Formula & Symmetry & Method & Calculated E$_{gap}$ [eV] \\
\hline
FeRh$_{2}$In & Fm$\bar{3}$m & HSE06 & 0.00 \\